DFT results

r2SCAN+rVV10 predicts that a shorted capacitor of polar (Pca21) Hf0.5Zr0.5O2 (001) between Mo(110) electrodes (8 cation planes thick, ordered alloy, bcc Mo strained to fit the film, abrupt single-domain model, polarization counted from cubic fluorite, with Zn in place of all the outermost cations and 1 O removed for each outermost cation at its top interface, polarized away from the top interface) (remark: not checked against measurements) has an out-of-plane polarization at the film center normalized to the bulk value of 86 %.
r2SCAN+rVV10 predicts that a ferroelectric Pca2_1 Hf₀.₅Zr₀.₅O₂(001) film sandwiched between Ti-terminated TiN(111) electrodes under short-circuit conditions (8 cation planes thick, ordered alloy, rock-salt TiN strained to fit the film, abrupt single-domain model, polarization counted from cubic fluorite, with 1/2 O added and 1/2 H added for each outermost cation at its top interface, polarized toward the top interface) (remark: not checked against measurements) has an out-of-plane polarization at the film center normalized to the bulk value of 101 %.
r2SCAN+rVV10 predicts that a shorted capacitor of polar (Pca21) Hf0.5Zr0.5O2 (001) between Si-ended CoSi2(001) electrodes (8 cation planes thick, ordered alloy, fluorite-type CoSi2 strained to fit the film, abrupt single-domain model, polarization counted from cubic fluorite, with 1/2 O removed for each outermost cation at its top interface, polarized away from the top interface) (remark: not checked against measurements; the electrode is strained by up to 5.1%) has an out-of-plane polarization at the film center normalized to the bulk value of 96 %.
r2SCAN+rVV10 gives a short-circuited ZrN(110)/Hf₀.₅Zr₀.₅O₂(001)/ZrN(110) capacitor with a ferroelectric Pca2_1 film (8 cation planes thick, ordered alloy, rock-salt ZrN strained to fit the film, abrupt single-domain model, polarization counted from cubic fluorite) (remark: not checked against measurements; the electrode is strained by up to 6.4%; an electrode reconstructed) an out-of-plane polarization at the film center normalized to the bulk value of 94 %.
r2SCAN+rVV10 predicts that ferroelectric orthorhombic (Pca2_1) Hf₀.₅Zr₀.₅O₂(001) sandwiched between short-circuited Ni(001) electrodes (10 cation planes thick, ordered alloy, fcc Ni strained to fit the film, abrupt single-domain model, polarization counted from cubic fluorite) (remark: not checked against measurements) has an out-of-plane polarization at the film center normalized to the bulk value of 106 %.
r2SCAN+rVV10 gives a short-circuited ZrN(111)/Zn₀.₆₇Mg₀.₃₃O(0001)/ZrN(111) capacitor with a wurtzite film and Zr-terminated electrodes (8 cation planes thick, ordered alloy with zigzag chains of the rarer cation, rock-salt ZrN strained to fit the film, single domain) (remark: not checked against measurements; an interface reacted; carriers spilled into the film in r2SCAN+rVV10, so barriers and fields reflect a pinned band edge, not the interface) an out-of-plane polarization at the film center normalized to the bulk value of 96 %.